At the DFT (r2SCAN) level, Mg8TiSn7N16 (Pmc21) shows a net magnetic moment of 0.00 μB/atom.